Computed values

Compound & Symmetry & Theory & Surface energy [J/m2] \\
\hline
orthorhombic La-Pt-Bi compound La$_2$Pt$_5$Bi$_3$(1 2 1) surface & Ibam & r²SCAN & 0.62 \\